{"formula": "Hf-doped rutile TiO2 (1 Hf replacing Ti in 8 formula units)", "case": "commensurately strained (110) film on MoO2, single Cm domain at 0 K, indexed on the ideal rutile cell with a ≤ b, fixed-strain boundary conditions", "xc": "r²SCAN+rVV10 with PBEsol's Born charges and ε∞", "remark": "this method missed its lab check; for one orientation of the dopants; the cell is polar, so this may be a frozen ferroelectric's response; undoped rutile TiO2 comes out much too soft", "minimum eigenvalue of the total (electronic + ionic) dielectric tensor": 30.9, "middle eigenvalue of ε_static": 72.8, "largest principal zero-frequency dielectric constant": 72.8}
{"formula": "C-doped rutile TiO2 (1 C replacing Ti in 8 formula units)", "case": "stress-free, space group Cm, the ideal rutile cell's axes a ≤ b, single domain at 0 K and fixed strain", "xc": "r²SCAN+rVV10 with PBEsol's Born charges and ε∞", "remark": "this method missed its lab check; the cell is polar, so this may be a frozen ferroelectric's response; undoped rutile TiO2 comes out much too soft", "minimum eigenvalue of the total (electronic + ionic) dielectric tensor": 55.9, "middle eigenvalue of ε_static": 75.9, "largest principal zero-frequency dielectric constant": 93.3}
{"formula": "BaZrO3 with the perovskite structure", "case": "film with -2% biaxial strain in the (111) plane, P-1 symmetry, pseudocubic frame with a ≤ b ≤ c, single-domain state at constant strain and 0 K", "xc": "DFT (LDA)", "remark": "not checked against measurements", "minimum eigenvalue of the total (electronic + ionic) dielectric tensor": 36.8, "middle eigenvalue of ε_static": 42.1, "largest principal zero-frequency dielectric constant": 43.0}
{"formula": "rutile cell of 8 TiO2 formula units with 1 Ti replaced with Mg and 1 O atom removed", "case": "(110) layer lattice-matched by strain to SnO2, lowest in energy of the arrangements tried, space group P1, parent rutile cell axes with a ≤ b, single domain under constant strain at 0 K", "xc": "DFT (LDA)", "remark": "the same calculation in r2SCAN+rVV10 missed its lab check; for one orientation of the dopants; the cell is polar, so this may be a frozen ferroelectric's response; undoped rutile TiO2 comes out much too soft", "minimum eigenvalue of the total (electronic + ionic) dielectric tensor": 29.8, "middle eigenvalue of ε_static": 31.5, "largest principal zero-frequency dielectric constant": 50.4}
{"formula": "SrTiO3 with the perovskite structure", "case": "(110) film, -1% epitaxial strain, C2/m phase, pseudocubic a ≤ b, monodomain, at constant strain and T = 0 K", "xc": "DFT (LDA)", "remark": "the same calculation in r2SCAN+rVV10 missed its lab check; functionals disagree over twofold along one direction; functionals disagree on whether it's polar; omits the quantum motion that keeps real SrTiO3 non-polar", "minimum eigenvalue of the total (electronic + ionic) dielectric tensor": 195, "middle eigenvalue of ε_static": 402, "largest principal zero-frequency dielectric constant": 540}
{"formula": "perovskite BaTiO3 with 5 Ti replaced by Sn in a supercell of 8 formula units", "case": "one quasi-random cell, stress-free, space group Amm2, pseudocubic axes a ≤ b ≤ c, single domain at 0 K and fixed strain", "xc": "DFT (LDA)", "remark": "the same calculation in r2SCAN+rVV10 missed its lab check", "minimum eigenvalue of the total (electronic + ionic) dielectric tensor": 25.3, "middle eigenvalue of ε_static": 27.3, "largest principal zero-frequency dielectric constant": 27.9}
{"formula": "perovskite cell of 8 CaTiO3 units with co-substitution of 1 Ti by Ga and 1 O by F", "case": "lowest-energy configuration found, zero stress, space group P1, pseudocubic axes a ≤ b ≤ c, single-domain response at 0 K and constant strain", "xc": "DFT (LDA)", "remark": "the same calculation in r2SCAN+rVV10 missed its lab check; functionals disagree on how polar it is; the cell is polar, so this may be a frozen ferroelectric's response; r2SCAN+rVV10 overestimates undoped CaTiO3's permittivity", "minimum eigenvalue of the total (electronic + ionic) dielectric tensor": 85.3, "middle eigenvalue of ε_static": 115, "largest principal zero-frequency dielectric constant": 204}
{"formula": "a (110) superlattice of perovskite SrTiO3 and LaAlO3", "case": "2 and 2 cation planes in turn, stress-free, space group P2/m, pseudocubic axes a ≤ b, single domain at 0 K and fixed strain", "xc": "DFT-PBEsol", "remark": "the same calculation in r2SCAN+rVV10 missed its lab check; omits the quantum motion that keeps real SrTiO3 non-polar", "minimum eigenvalue of the total (electronic + ionic) dielectric tensor": 41.8, "middle eigenvalue of ε_static": 51.6, "largest principal zero-frequency dielectric constant": 65.8}
{"formula": "Al-doped, O-deficient anatase TiO2 (2 Al_Ti + 1 V_O in 8 f.u.)", "case": "lowest arrangement found, (001) film at 0% biaxial strain, space group P-1, the ideal anatase cell's axes a ≤ b, single domain at 0 K and fixed strain", "xc": "r²SCAN+rVV10 with PBEsol's Born charges and ε∞", "remark": "this method missed its lab check; the anatase cell is partly reconstructed", "minimum eigenvalue of the total (electronic + ionic) dielectric tensor": 14.2, "middle eigenvalue of ε_static": 18.6, "largest principal zero-frequency dielectric constant": 22.5}
{"formula": "perovskite SrTiO3 with 2 Ti replaced by Hf in a supercell of 8 formula units", "case": "one quasi-random cell, stress-free, space group Cmc21, pseudocubic axes a ≤ b ≤ c, single domain at 0 K and fixed strain", "xc": "DFT (LDA)", "remark": "the same calculation in r2SCAN+rVV10 missed its lab check; a very soft mode makes the permittivity uncertain along one axis; functionals give different space groups; the cell is polar, so this may be a frozen ferroelectric's response; omits the quantum motion that keeps real SrTiO3 non-polar", "minimum eigenvalue of the total (electronic + ionic) dielectric tensor": 61.7, "middle eigenvalue of ε_static": 192, "largest principal zero-frequency dielectric constant": 620}
{"formula": "anatase TiO2 with 1 Si for Ti in 8 formula units", "case": "(101) film at -2% biaxial strain, space group Cm, the ideal anatase cell's axes, single domain at 0 K and fixed strain", "xc": "DFT-PBEsol", "remark": "the same calculation in r2SCAN+rVV10 missed its lab check", "minimum eigenvalue of the total (electronic + ionic) dielectric tensor": 22.8, "middle eigenvalue of ε_static": 33.3, "largest principal zero-frequency dielectric constant": 46.9}
{"formula": "perovskite CaZrO3", "case": "(111) film at 0% biaxial strain, space group P21/c, pseudocubic axes a ≤ b ≤ c, single domain at 0 K and fixed strain", "xc": "r²SCAN+rVV10 with PBEsol's Born charges and ε∞", "remark": "not checked against measurements", "minimum eigenvalue of the total (electronic + ionic) dielectric tensor": 30.7, "middle eigenvalue of ε_static": 32.6, "largest principal zero-frequency dielectric constant": 53.4}
{"formula": "rutile phase of TiO2", "case": "(110) film at -3% biaxial strain, space group Imma, the ideal rutile cell's axes a ≤ b, single domain at 0 K and fixed strain", "xc": "DFT-PBEsol", "remark": "the same calculation in r2SCAN+rVV10 missed its lab check; functionals give different space groups; undoped rutile TiO2 comes out much too soft", "minimum eigenvalue of the total (electronic + ionic) dielectric tensor": 45.6, "middle eigenvalue of ε_static": 65.1, "largest principal zero-frequency dielectric constant": 115}
{"formula": "perovskite SrTiO3 with 1 Al for Ti and 1 F for O in 8 formula units", "case": "lowest arrangement found, stress-free, space group P1, pseudocubic axes a ≤ b ≤ c, single domain at 0 K and fixed strain", "xc": "r²SCAN+rVV10 with PBEsol's Born charges and ε∞", "remark": "this method missed its lab check; the cell is polar, so this may be a frozen ferroelectric's response; its symmetry isn't settled; omits the quantum motion that keeps real SrTiO3 non-polar", "minimum eigenvalue of the total (electronic + ionic) dielectric tensor": 138, "middle eigenvalue of ε_static": 213, "largest principal zero-frequency dielectric constant": 226}
{"formula": "anatase-type TiO2 containing 1 interstitial H and 1 Ti-site Bi for every 8 formula units", "case": "most stable ordering identified (P1), optimized at zero stress, undistorted anatase axes labeled so that a ≤ b, single-domain state at 0 K and fixed strain", "xc": "DFT (LDA)", "remark": "the same calculation in r2SCAN+rVV10 missed its lab check; the cell is polar, so this may be a frozen ferroelectric's response", "minimum eigenvalue of the total (electronic + ionic) dielectric tensor": 26.0, "middle eigenvalue of ε_static": 34.4, "largest principal zero-frequency dielectric constant": 42.0}
{"formula": "periodic (101) heterostructure of rutile-structured TiO2 and SnO2", "case": "alternating 2 and 1 cation planes, relaxed to zero stress, space group P21/c, ideal rutile axes, single-domain response at constant strain and 0 K", "xc": "DFT-PBEsol", "remark": "the same calculation in r2SCAN+rVV10 missed its lab check; the rutile cell can't hold a distortion that may lower it; undoped rutile TiO2 comes out much too soft", "minimum eigenvalue of the total (electronic + ionic) dielectric tensor": 31.2, "middle eigenvalue of ε_static": 33.6, "largest principal zero-frequency dielectric constant": 47.2}
{"formula": "Sr3Ti2O7:Ba (Ruddlesden-Popper structure, 4 Ba in place of Sr per 2 f.u.)", "case": "lowest arrangement found, stress-free, space group Fmm2, the ideal Ruddlesden-Popper cell's axes a ≤ b, single domain at 0 K and fixed strain", "xc": "DFT-PBEsol", "remark": "the same calculation in r2SCAN+rVV10 missed its lab check; functionals disagree over twofold along one direction; functionals disagree on whether it's polar; the cell is polar, so this may be a frozen ferroelectric's response", "minimum eigenvalue of the total (electronic + ionic) dielectric tensor": 28.5, "middle eigenvalue of ε_static": 120, "largest principal zero-frequency dielectric constant": 220}
{"formula": "rutile TiO2 with 1 Zr for Ti in 8 formula units", "case": "(110) film at -2% biaxial strain, space group Imm2, the ideal rutile cell's axes a ≤ b, single domain at 0 K and fixed strain", "xc": "DFT (LDA)", "remark": "the same calculation in r2SCAN+rVV10 missed its lab check; for one orientation of the dopants; the cell is polar, so this may be a frozen ferroelectric's response; undoped rutile TiO2 comes out much too soft", "minimum eigenvalue of the total (electronic + ionic) dielectric tensor": 71.3, "middle eigenvalue of ε_static": 90.2, "largest principal zero-frequency dielectric constant": 113}
{"formula": "rutile TiO2 with 2 Ga for Ti and 1 O vacancy in 8 formula units", "case": "lowest arrangement found, (110) film at +2% biaxial strain, space group P1, the ideal rutile cell's axes a ≤ b, single domain at 0 K and fixed strain", "xc": "DFT (LDA)", "remark": "the same calculation in r2SCAN+rVV10 missed its lab check; for one orientation of the dopants; the cell is polar, so this may be a frozen ferroelectric's response; undoped rutile TiO2 comes out much too soft", "minimum eigenvalue of the total (electronic + ionic) dielectric tensor": 41.8, "middle eigenvalue of ε_static": 56.2, "largest principal zero-frequency dielectric constant": 73.3}
{"formula": "perovskite SrTiO3 with 1 Ti replaced by Sn in a supercell of 8 formula units", "case": "stress-free, space group R3, pseudocubic axes a ≤ b ≤ c, single domain at 0 K and fixed strain", "xc": "DFT (LDA)", "remark": "the same calculation in r2SCAN+rVV10 missed its lab check; the cell is polar, so this may be a frozen ferroelectric's response; omits the quantum motion that keeps real SrTiO3 non-polar", "minimum eigenvalue of the total (electronic + ionic) dielectric tensor": 244, "middle eigenvalue of ε_static": 244, "largest principal zero-frequency dielectric constant": 302}
{"formula": "perovskite SrTiO3 with 4 Sr replaced by Ca in a supercell of 8 formula units", "case": "one quasi-random cell, (001) film at +1% biaxial strain, space group Pm, pseudocubic axes a ≤ b, single domain at 0 K and fixed strain", "xc": "DFT-PBEsol", "remark": "the same calculation in r2SCAN+rVV10 missed its lab check; the perovskite cell's tilts and polarity may come from its cation order; for one orientation of the dopants; the cell is polar, so this may be a frozen ferroelectric's response; omits the quantum motion that keeps real SrTiO3 non-polar", "minimum eigenvalue of the total (electronic + ionic) dielectric tensor": 34.9, "middle eigenvalue of ε_static": 95.1, "largest principal zero-frequency dielectric constant": 114}
{"formula": "(111)-oriented SrTiO3/SrHfO3 perovskite superlattice", "case": "cation planes per layer: 1/1, cell: stress-free, space group: P21/c, axes: pseudocubic a ≤ b ≤ c, T: 0 K, single domain, constant strain", "xc": "DFT (LDA)", "remark": "the same calculation in r2SCAN+rVV10 missed its lab check; omits the quantum motion that keeps real SrTiO3 non-polar", "minimum eigenvalue of the total (electronic + ionic) dielectric tensor": 46.2, "middle eigenvalue of ε_static": 51.9, "largest principal zero-frequency dielectric constant": 58.4}
{"formula": "perovskite SrTiO3 with 4 Sr replaced by Ca in a supercell of 8 formula units", "case": "one quasi-random cell, (001) film clamped to the lattice of SrRuO3, space group Pm, pseudocubic axes a ≤ b, single domain at 0 K and fixed strain", "xc": "DFT (LDA)", "remark": "the same calculation in r2SCAN+rVV10 missed its lab check; the perovskite cell's tilts and polarity may come from its cation order; for one orientation of the dopants; the cell is polar, so this may be a frozen ferroelectric's response; omits the quantum motion that keeps real SrTiO3 non-polar", "minimum eigenvalue of the total (electronic + ionic) dielectric tensor": 37.2, "middle eigenvalue of ε_static": 81.0, "largest principal zero-frequency dielectric constant": 164}
{"formula": "Y/V co-substituted rutile TiO2 (1 Y and 1 V per 8 f.u., each replacing one Ti)", "case": "Cm symmetry, lowest in energy of the configurations tested, zero-stress cell, axes as in ideal rutile (a ≤ b), single domain at constant strain and 0 K", "xc": "r²SCAN+rVV10 with PBEsol's Born charges and ε∞", "remark": "this method missed its lab check; functionals give different forms of the rutile cell; the cell is polar, so this may be a frozen ferroelectric's response; undoped rutile TiO2 comes out much too soft", "minimum eigenvalue of the total (electronic + ionic) dielectric tensor": 22.4, "middle eigenvalue of ε_static": 76.3, "largest principal zero-frequency dielectric constant": 89.2}
{"formula": "Be-doped rock-salt MgO (2 Be replacing Mg in 16 formula units)", "case": "one quasi-random cell, stress-free, space group Cm, pseudocubic axes a ≤ b ≤ c, single domain at 0 K and fixed strain", "xc": "DFT-PBEsol", "remark": "the same calculation in r2SCAN+rVV10 missed its lab check; r2SCAN+rVV10 misses the rise in permittivity seen in real (Be,Mg)O films", "minimum eigenvalue of the total (electronic + ionic) dielectric tensor": 9.72, "middle eigenvalue of ε_static": 10.4, "largest principal zero-frequency dielectric constant": 10.9}
{"formula": "Sr3Hf2O7 in the Ruddlesden-Popper structure", "case": "(001) film at +2% biaxial strain, space group Cmc21, the ideal Ruddlesden-Popper cell's axes a ≤ b, single domain at 0 K and fixed strain", "xc": "DFT (LDA)", "remark": "not checked against measurements", "minimum eigenvalue of the total (electronic + ionic) dielectric tensor": 15.9, "middle eigenvalue of ε_static": 25.4, "largest principal zero-frequency dielectric constant": 42.2}
{"formula": "rutile TiO2 with 1 Ti replaced by Ga and 1 interstitial lithium in a supercell of 8 formula units", "case": "lowest arrangement found, stress-free, space group P-1, the ideal rutile cell's axes a ≤ b, single domain at 0 K and fixed strain", "xc": "DFT-PBEsol", "remark": "the same calculation in r2SCAN+rVV10 missed its lab check; a very soft mode makes the permittivity uncertain along one axis; functionals disagree over twofold along one direction; undoped rutile TiO2 comes out much too soft", "minimum eigenvalue of the total (electronic + ionic) dielectric tensor": 135, "middle eigenvalue of ε_static": 246, "largest principal zero-frequency dielectric constant": 680}
{"formula": "perovskite-type SrHfO3 incorporating 1 Y on the Hf sublattice and 1 H in the interstices per 8 formula units", "case": "lowest-energy configuration found, zero stress, space group P1, pseudocubic axes a ≤ b ≤ c, single-domain response at 0 K and constant strain", "xc": "DFT (LDA)", "remark": "the same calculation in r2SCAN+rVV10 missed its lab check", "minimum eigenvalue of the total (electronic + ionic) dielectric tensor": 23.8, "middle eigenvalue of ε_static": 28.1, "largest principal zero-frequency dielectric constant": 32.7}
{"formula": "anatase TiO2 supercell of 8 formula units with 1 Bi substituting for Ti and 1 F for O", "case": "Cm symmetry, lowest in energy of the configurations tested, zero-stress cell, axes as in ideal anatase (a ≤ b), single domain at constant strain and 0 K", "xc": "DFT (LDA)", "remark": "the same calculation in r2SCAN+rVV10 missed its lab check; functionals give different space groups; the cell is polar, so this may be a frozen ferroelectric's response", "minimum eigenvalue of the total (electronic + ionic) dielectric tensor": 26.4, "middle eigenvalue of ε_static": 35.6, "largest principal zero-frequency dielectric constant": 90.2}
{"formula": "Y-doped, O-deficient anatase TiO2 (2 Y_Ti + 1 V_O in 12 f.u.)", "case": "most stable ordering identified (P1), optimized at zero stress, undistorted anatase axes labeled so that a ≤ b, single-domain state at 0 K and fixed strain", "xc": "DFT-PBEsol", "remark": "the same calculation in r2SCAN+rVV10 missed its lab check; the cell is polar, so this may be a frozen ferroelectric's response", "minimum eigenvalue of the total (electronic + ionic) dielectric tensor": 20.9, "middle eigenvalue of ε_static": 29.4, "largest principal zero-frequency dielectric constant": 51.1}
{"formula": "Ruddlesden-Popper Sr5Ti4O13", "case": "(001) film at -1% biaxial strain, space group Ccce, the ideal Ruddlesden-Popper cell's axes a ≤ b, single domain at 0 K and fixed strain", "xc": "DFT (LDA)", "remark": "the same calculation in r2SCAN+rVV10 missed its lab check", "minimum eigenvalue of the total (electronic + ionic) dielectric tensor": 51.8, "middle eigenvalue of ε_static": 117, "largest principal zero-frequency dielectric constant": 121}
{"formula": "anatase TiO2 with 1 Al for Ti and 1 V for Ti in 16 formula units", "case": "lowest arrangement found, stress-free, space group P1, the ideal anatase cell's axes a ≤ b, single domain at 0 K and fixed strain", "xc": "DFT (LDA)", "remark": "the same calculation in r2SCAN+rVV10 missed its lab check; the cell is polar, so this may be a frozen ferroelectric's response", "minimum eigenvalue of the total (electronic + ionic) dielectric tensor": 27.2, "middle eigenvalue of ε_static": 45.5, "largest principal zero-frequency dielectric constant": 54.1}